First-principles data

1. tetragonal Nb2Si in I4/mcm, No. 140: r²SCAN electron-phonon resistivity at 300 K 44.4 micro-ohm cm
2. orthorhombic Sc4Se3O4 in Amm2, No. 38: r2SCAN+D3(BJ)-ATM (remark: doubtful) average electron effective mass 0.10 m_0
3. orthorhombic Ti3RuCN in Imm2, No. 44: SOGGA calculated bandgap 0.00 eV
4. MoSi2-type Au2Al, uniaxially strained by +0.8% along [110]: r²SCAN volume per atom 16.4 A^3/atom
5. HfTiNbSn in P4mm: r²SCAN basal-plane ρe-ph at 300 K 32.88 micro-ohm cm, e-ph resistivity at 300 K (I ∥ c) 40.63 micro-ohm cm, λep 0.440, electronic mean free path at T = 300 K 4.223 nm
6. trigonal SrAg2Se2 in P-3m1, No. 164: SevenNet-0 (machine-learned potential) (remark: without LO-TO splitting) highest phonon wavenumber at q = 0 (without LO–TO splitting) 150 cm^-1
7. trigonal Y3PdAg2 in P-3m1, No. 164: PET-OMAD-S (machine-learned potential) lowest zone-center optical phonon frequency (negative if imaginary) 59.49 cm^-1
8. trigonal NaSrScF6 in P312, No. 149: r²SCAN volume per atom 15.5 A^3/atom
9. orthorhombic Zr5Ir in Cmmm, No. 65: r2SCAN+SOC volume per atom 20.6 A^3/atom
10. monoclinic WOBr3 in C2/m, No. 12, uniaxially strained by -1% along [100]: r2SCAN+rVV10 lattice constant a 12.95 Å, lattice parameter b 3.759 Å, c 11.29 Å, calculated density 5.952 g/cc, mean nearest-neighbour distance 2.245 Å, minimum first-shell coordination distance d_min of Br 2.414 Å; vs expt.: unstrained WOBr3 (phase not stated): density = 5.87 g/cm³
11. rhombohedral GaGeS in R-3m, No. 166: rev-vdW-DF2 lattice constant a 3.801 Å, c 32.52 Å, calculated density 4.271 g/cc, mean nearest-neighbour distance 2.396 Å
12. monoclinic CsAgO2 in C2/c, No. 15: AM05 (remark: doubtful) hole eff. mass (directional harmonic avg.) 2.864 m_0
13. BaSnAs in P21/m: SevenNet-0 (machine-learned potential) (remark: without LO-TO splitting) highest phonon wavenumber at q = 0 (without LO–TO splitting) 174 cm^-1
14. rhombohedral Mg4HgS2Se3 in R3m, No. 160: DD-r2SCANH calculated bandgap 2.32 eV
15. Ca3YPt4Cd2 in C2: PET-OMAD-S (machine-learned potential) vt (polycrystal) 1.833 km/s, elastic Debye temperature θD 220.2 K
16. full-Heusler ScNi2Sn: GGA-PBEsol λep 0.498, electronic mean free path at T = 300 K 3.398 nm
17. monoclinic LaCS in C2/m, No. 12: GGA-PBEsol static dielectric constant 17.0
18. orthorhombic PbCdSnTe3 in Imm2, No. 44: GGA-PBEsol density of states within about 0.2 eV of the Fermi energy 0.189 states/eV per atom
19. cubic Nb2VMo in Fm-3m, No. 225: optB86b-vdW calculated bandgap 0.00 eV
20. BeSiSb2 in I-42d: GGA-PBEsol hole eff. mass (directional harmonic avg.) 0.171 m_0, Hill shear modulus 41.06 GPa, Hill-averaged Young's modulus 101.0 GPa, elastic stiffness coefficient c11 102.3 GPa, elastic stiffness coefficient c12 43.00 GPa
21. Ba2LaTaO6 in C2/m, -1% biaxial strain in the (001) plane: r²SCAN strain energy Es 1.837 meV atom⁻¹, direction-averaged in-plane stress σip (positive for tension) -1.827 GPa
22. Ti4RuCu3 in P4mm: vdW-DF-cx density of states within about 0.2 eV of the Fermi energy 0.876 states/eV per atom
23. trigonal SnMn2S6 in P-3m1, No. 164: DFT-LDA (remark: doubtful: it includes the strain energy of another functional's geometry) ΔHf -0.49 eV atom⁻¹
24. WC-type HfS, -1.2% (11-20) biaxial strain: DFT-LDA density of states within about 0.2 eV of the Fermi energy 0.074 states/eV per atom